Calculated properties

We ran r2SCAN on P GB diffusion in bcc Mo (along the Σ3(112)[1-10] STGB) (remark: this method missed its lab check) and found that its activation energy including any defect formation (along [1-10]) is 3.20 eV, its activation energy including any defect formation (along [11-1]) is 3.48 eV, its activation energy in the easiest direction minus the bulk's is -0.84 eV and its activation energy in the easiest direction minus the bulk's, plus the segregation energy is -1.31 eV.

We ran transition-state theory on r²SCAN+rVV10 on the ligand transfer O* + CH3COCl → O-CO(CH3)* + Cl*, which hands Cl to a top Mo atom (originally bonded to 6 O) on unmodified α-MoO3(010) surface (lateral cell area of 1.29 nm²) (remark: not checked against measurements; the slab may be too thin) and found that its log10 of the rate of crossing the barrier in s⁻¹ (from the gas at 1 Torr, per free site, 150 °C) is -10.6, its log10 of the rate of crossing the barrier in s⁻¹ (from the gas at 1 Torr, per free site, 250 °C) is -8.4, its log10 of the rate of crossing the barrier in s⁻¹ (from the gas at 1 Torr, per free site, 350 °C) is -6.9, its log10 of the rate constant of crossing the barrier in s⁻¹ (from the adsorbed state, 150 °C) is -3.1, its log10 of the rate constant of crossing the barrier in s⁻¹ (from the adsorbed state, 250 °C) is -0.2 and its log10 of the rate constant of crossing the barrier in s⁻¹ (from the adsorbed state, 350 °C) is 1.8.

When the etch step F2(g) → F (on a further Si) + F (on the site's neighbour Si and the site's own Si), with the surface's Si-Si (the named bond) parted (the first reaction of F2 near the Si-Si back bond of (*Si)2(*SiF)SiF; biaxially strained by -2%) on F/Si(100)-(2×1) with F-Si-Si-F dimers (periodic slab with a lateral area of 1.14 nm²) is calculated with r²SCAN+rVV10, the F-F distance at the transition state (a bond that the reaction breaks) is 1.44 Å.

We ran r²SCAN+rVV10 on the reaction CH3* + H* → CH4(g) (recombinative desorption) at two top atoms that face each other across a trough (Ga-CH3 and P-H) on otherwise clean GaP(110) (1.25 nm² cell) (remark: charges from the smooth valence density) and found that its Bader charge of the reacting Ga atom at the transition state is 0.93 e, its Bader charge of the reacting P atom at the transition state is -0.74 e, its Bader charge of the reacting H atom at the transition state is 0.17 e and its Bader charge of the reacting C atom at the transition state is -0.48 e.

We ran harmonic transition-state theory on RPBE//rev-vdW-DF2 on the reaction CoCp2* → Co(cyclo[CCHCHCHCH])(Cp)* + H* on Co/Si-terminated CoSi(100) precovered with 6.4 Cl per nm² (simulation cell of 1.56 nm² in the surface plane) (remark: any barrier to entering the layer is left out; may be too fast, as any rise to the separated fragments isn't counted) and found that its log10 of the reaction probability per collision from the gas (300 °C, if the layer doesn't block it) is -11.6.

When a single magnesium adatom at an A-type step, with its square microfacet, on Pt(111) is calculated with transition-state theory on PBEsol (remark: the same calculation in r2SCAN+rVV10 missed its lab check on barriers; only a scale, as the barrier is under 3 kT), the rate per path of hopping on the terrace (250 °C) is 2e+11 s⁻¹ and the rate per path of hopping on the terrace (400 °C) is 3.8e+11 s⁻¹.

We ran LAK on r²SCAN geometries on an In atom (bonded to 5 O at 2.06 to 2.40 Å) in amorphous In-Ga-Zn oxide (In:Ga:Zn = 3:2:1) (defect-free, quenched sample 6) (remark: such values missed their lab check, which had only other elements; a learned potential made the glass) and found that its quadrupole coupling C_Q of ¹¹⁵In is 137 MHz.

When a free-standing Hf0.5Zr0.5O2 slab (parent phase: polar orthorhombic Pca21, orientation: (100), cation layers: 6) (polar axis c, Hf and Zr in alternating planes, 1×2 cell, bare, doped with 2 Nd for Hf and 1 O vacancy per 51 Å² cell, dopants in the second cation layer at the face with the lower vacuum level before doping) is calculated with r²SCAN on r²SCAN+rVV10 geometries (remark: the same calculation in r2SCAN+rVV10 missed its lab check; the doped film is only metastable; the doped film is only metastable with the dopants in the middle), the segregation energy from the film's middle (negative if favorable) is -0.039 eV per Nd.

We ran r²SCAN ΔSCF on r²SCAN+rVV10 geometries on a surface Zr atom (bonded to 6 O, and to N of the adsorbate; 1.1 Å below the adsorbate-free surface's top heavy atom) beside intact adsorbed Hf(NMe2)4 on hydroxylated monoclinic ZrO2(-111), with 4.5 bridging OH per nm² (coverage 0.75 per nm²) (remark: its lab check passed, but had no case like this; its calibration, in a metal, may not carry over; a bond of the surface opens; less sure for a transition metal in a compound) and found that its core-level Zr 3d5/2 binding energy (from the vacuum level of the adsorbate-free surface, calibrated to one measured line) is 186.33 eV.

We ran PBEsol on zinc blende AlN with Li on 4.17% of the cation sites and Hf on 8.33% of the cation sites (stress-free, one quasi-random Al42Hf4Li2N48 cell) (remark: not checked against measurements) and found that its energy relative to the wurtzite phase is 83.1 meV per formula unit.

When vacancy-assisted gold migration in MoP in P-6m2 (P-site substitutional–vacancy pair, vacancy also on the P site) is calculated with optB86b-vdW on r²SCAN geometries (remark: not checked against measurements; activation energies built on it missed their lab check), the migration barrier (within the (001) plane) is 1.74 eV, the upper bound on the migration barrier (in all three dimensions) is 4.10 eV and the top of the highest hop in which the guest moves (above the lowest guest-vacancy pair) is 1.69 eV.

When an O atom (bonded to 2 In and 1 Zn; to 3 In and 1 Zn without the defect; 3.06 Å from the defect) at interstitial H (charge -1; as a hydroxyl; nearest metals In at 2.5 Å, In at 2.6 Å, In at 2.6 Å, Ga at 2.7 Å and Zn at 3.0 Å) in amorphous multicomponent oxide with In, Ga and Zn cations in a mole ratio of 5:1:3 is calculated with LAK on r²SCAN geometries (remark: such values missed their lab check; a learned potential made the glass; it may ionize in a larger cell; metals trap two of the electrons, and in HSE06 such forms are almost never as stable as charge +1; the sign means little, as η is near 1), the quadrupole coupling C_Q of ¹⁷O is -2.26 MHz.

When the reaction CH3CCH2* → CH2CCH2* + H* on Al/Cu-terminated η2-CuAl(001) (axes b < c < a) is calculated with harmonic transition-state theory on optB88-vdW//rev-vdW-DF2 (remark: the same calculation in rev-vdW-DF2 missed its lab check on barriers), the log10 of the forward rate constant in s⁻¹ (200 °C) is 5.9, the log10 of the forward rate constant in s⁻¹ (300 °C) is 7.0, the log10 of the forward rate constant in s⁻¹ (400 °C) is 7.8 and the log10 of the backward rate constant in s⁻¹ (300 °C, per site at unit coverages) is 2.8.

We ran LDA on wurtzite Zn0.67Mg0.33O with Be on 4.17% of the cation sites (stress-free, one quasi-random Zn30Mg16Be2O48 cell) (remark: not checked against measurements) and found that its longitudinal sound speed along c at open circuit is 7.00 km/s.

When the etch step (*N)Si(OH)3 + H2O(g) → *NH + Si(OH)4(g) (H2O breaking the last Si-N back bond; once the site has reacted with 2 H2O) on β-Si3N4(0001) with surface group densities of 6.0 nm⁻² for OH and 6.0 nm⁻² for NH (periodic slab with a lateral area of 1.50 nm²) is calculated with r²SCAN+rVV10 (remark: the reference surface relaxed to a lower form; the surface is metastable, as it has a lower form), the change in the cell's outward dipole (at the transition state, from the surface before the step) is 0.06 e Å and the change in the cell's outward dipole (after the step, with any gaseous product gone, from the surface before the step) is 0.03 e Å.

We ran PBEsol on the band of the Mo-O stretch of O bonded to Ga and Mo (mixed with the Ga-O stretch of O bonded to Ga and Mo; one mode per cell) at the reacting site after the step O-H* + MoO2Cl2 → O-MoO2Cl* + HCl on GaAs(110) surface with each top-layer Ga capped by one OH and each top-layer As by one H (lateral cell size 1.4 nm²) (remark: not checked against measurements; the product may have lower forms; rough, from few k-points) and found that its infrared intensity (per cell, summed over both in-plane directions) is 180 km/mol.

We ran HSE06 on r²SCAN+rVV10 geometries on rock-salt AlN co-doped with 25 at.% Be and 25 at.% Ti (cation basis) (relaxed lattice parameters and positions (zero stress), one Al24Be12Ti12N48 SQS, no configurational averaging) (remark: the same calculation in r2SCAN+rVV10 missed its lab check) and found that its energy relative to the wurtzite phase is 202.0 meV per formula unit.

When the reaction H2O → OH* + H* (dissociative adsorption) on (2×1) oxygen-covered W(110) surface at half-monolayer coverage in threefold sites (1.13 nm² slab cell) is calculated with rev-vdW-DF2//r²SCAN+rVV10 (remark: not checked against measurements), the adsorption energy before reaction (negative if bound) is -0.62 eV, the reaction energy (from the separated reactants to the product) is -0.41 eV and the reaction energy (from the separated reactants to the product, at the best site found) is -1.58 eV.

We ran r2SCAN on the C(B)-Si(B) associate in h-BN (at the experimental lattice parameters, charge state 0) (remark: such values missed their lab check, which had only other elements) and found that its initial-state B 1s binding-energy shift from the perfect crystal (one atom 2.2 Å from the defect's centre, the lower in value of 2 sorts there) is 0.31 eV, its initial-state B 1s binding-energy shift from the perfect crystal (one atom 2.2 Å from the defect's centre, the higher in value of 2 sorts there) is 0.56 eV, its initial-state B 1s binding-energy shift from the perfect crystal (mean over 2 atoms 3.3 Å from the defect's centre) is 0.58 eV, its initial-state B 1s binding-energy shift from the perfect crystal (mean over 2 atoms 3.4 Å from the defect's centre) is -0.24 eV, its initial-state B 1s binding-energy shift from the perfect crystal (one atom 3.8 Å from the defect's centre, the lower in value of 2 sorts there) is -0.28 eV and its initial-state B 1s binding-energy shift from the perfect crystal (one atom 3.8 Å from the defect's centre, the higher in value of 2 sorts there) is 0.51 eV.

We ran RPBE on r²SCAN+rVV10 geometries on a shorted capacitor of polar (Pca21) Hf0.5Zr0.5O2 (001) between Zr(0001) electrodes (8 cation planes thick, ordered alloy, hcp Zr strained to fit the film, abrupt single-domain model, polarization counted from cubic fluorite, polarized from bottom to top, with one O moved from the film's outermost layer into the electrode at the top interface, one per 79 Å², neutral cell) (remark: the same calculation in r2SCAN+rVV10 missed its lab check; the electrode is strained by up to 6.6%; an electrode reconstructed) and found that its energy to move that O into the electrode is 0.01 eV.

When an ordered monolayer of the carboxylic acid C7H6O2 (R-COOH → RCOO* + ½ H2, R = phenyl) on pristine NiAl(110) (3.46 molecules/nm², 2 per cell) is calculated with rev-vdW-DF2 (remark: this kind of calculation missed its lab check), the monolayer thickness (from the uncoated surface's top atom to the molecules', not counting H) is 6.9 Å.

We ran r2SCAN on an O atom (neighbours Ga at 1.87 Å (which has 5 O), Ga at 2.06 Å (5 O), In at 2.24 Å (5 O), In at 2.51 Å (6 O)) in a-InGaO (In:Ga = 1:2) (quenched, defect-free, sample ID 5) (remark: not checked against measurements; a learned potential made the glass) and found that its initial-state O 1s binding-energy shift (relative to its element's mean in the defect-free film) is -0.19 eV.

When an O atom (bonded to 1 Ga and 3 Zn at 1.85 to 2.16 Å) in a-GaZnO (Ga:Zn = 1:1) (quenched, defect-free, sample ID 8) is calculated with r²SCAN with semicore states (remark: such values missed their lab check; a learned potential made the glass), the quadrupole coupling C_Q of ¹⁷O is 2.77 MHz.

We ran RPBE on Si dangling bond back-bonded to two Si and one O near the HfO2/Si(001) interface (0.6 Å into the Si from interface 2, the lower (001) face of Si against HfO2, total charge 0, reaction: among the atoms of Si-F + H2O, a step that breaks Si-F, Hf-O, O-Hf, Hf-O and O-H and forms Si-O, O-Hf, O-H, Hf-F and Hf-O) (remark: one path at one site in one model; a more direct path may be much lower; an end point may not be fully relaxed; not checked against measurements) and found that its forward barrier is 1.84 eV.